Computed values

## Lu3MgC (Pm-3m), on the lattice of MgY3C
WC+SOC results
density of states N(E) averaged over approximately E_F ± 0.2 eV: 1.136 states/eV per atom

## ScGeSe3 (Cmc21), +0.5% biaxial strain in the (010) plane
r2SCAN+rVV10 results
density of states N(E) averaged over approximately E_F ± 0.2 eV: 0.236 states/eV per atom
ΔE vs. the undeformed cell: 0.419 meV/atom
mean biaxial stress (tension positive): 0.587 GPa